4H-SiC (space group P63mc), S on C's site next to S on C's site, 4H polytype, charge +1, spin 1/2, on the hexagonal site of C and the quasi-cubic site of C, about Cs symmetry, nucleus: C with 4 Si at 1.84 to 1.89 Å, 1.86 Å from the atom with the most spin, mean of 2 alike by HSE06 hybrid DFT => ¹³C hyperfine tensor eigenvalue with the smallest absolute value 24.6 MHz, ¹³C hyperfine tensor eigenvalue with the second-largest absolute value 25.0 MHz, principal ¹³C hyperfine coupling constant of largest magnitude 29.1 MHz, core-polarization correction to the ¹³C Fermi-contact hyperfine coupling 0.04 MHz
diamond (C), substitutional S (SC), charge -1, spin 1/2, about C2v symmetry, nucleus: C with 3 C at 1.52 to 1.53 Å and 1 S at 1.79 Å, 1.79 Å from the atom with the most spin, mean of 2 alike by HSE06 hybrid DFT (remark: probably depends on the cell's size) => ¹³C hyperfine tensor eigenvalue with the smallest absolute value 156 MHz, ¹³C hyperfine tensor eigenvalue with the second-largest absolute value 157 MHz, principal ¹³C hyperfine coupling constant of largest magnitude 180 MHz, core-polarization correction to the ¹³C Fermi-contact hyperfine coupling -5.70 MHz